DFT results

[PBEsol+DMFT] güggenite (MgCu₂O₃), uniaxial strain ε = +1% along [100]: maximum long-time d-shell magnetic moment in the paramagnetic phase = 0.857 μ_B, largest instantaneous d-shell magnetic moment = 0.938 μ_B
[PBEsol+DMFT] tetragonal Mn₃FePd₂ in P4/mmm: maximum long-time d-shell magnetic moment in the paramagnetic phase = 3.893 μ_B, largest instantaneous d-shell magnetic moment = 3.986 μ_B
[PBEsol+DMFT] Sc3CoCu2 in P4/mmm: maximum long-time d-shell magnetic moment in the paramagnetic phase = 0.298 μ_B, largest instantaneous d-shell magnetic moment = 1.435 μ_B, quasiparticle mass enhancement 1/Z = 1.233
[PBEsol+DMFT] tetragonal MnPt₃ in P4/mmm, +2.4% biaxial (001) strain at constant perpendicular cell length: maximum long-time d-shell magnetic moment in the paramagnetic phase = 3.742 μ_B, largest instantaneous d-shell magnetic moment = 3.875 μ_B
[PBEsol+DMFT] rhombohedral MoSi₄C₅ in R3m, biaxial ε_∥ = +1%, (0001) plane: maximum long-time d-shell magnetic moment in the paramagnetic phase = 0.159 μ_B, largest instantaneous d-shell magnetic moment = 1.748 μ_B, quasiparticle mass enhancement 1/Z = 1.133
[PBEsol+DMFT] monoclinic Pt₂Ti₂MoWS₁₂ in C2, constrained to the Pt₂Sn₂MoWS₁₂ lattice: maximum long-time d-shell magnetic moment in the paramagnetic phase = 2.372 μ_B, largest instantaneous d-shell magnetic moment = 2.743 μ_B
[PBEsol+DMFT] orthorhombic BaFePdP₂ in F222, constrained to the BaFeNiP₂ lattice: maximum long-time d-shell magnetic moment in the paramagnetic phase = 0.705 μ_B, largest instantaneous d-shell magnetic moment = 1.869 μ_B, quasiparticle mass enhancement 1/Z = 1.501
[PBEsol+DMFT] cubic CrCo₃S₄ in P4̄3m: maximum long-time d-shell magnetic moment in the paramagnetic phase = 0.433 μ_B, largest instantaneous d-shell magnetic moment = 1.928 μ_B, quasiparticle mass enhancement 1/Z = 1.591